Computed values

SnGe₂WO₈ in Cmm2, No. 35 by TPSS → D(E) averaged from about 0.4 eV below to about 0.4 eV above EF 0.234 states/eV per atom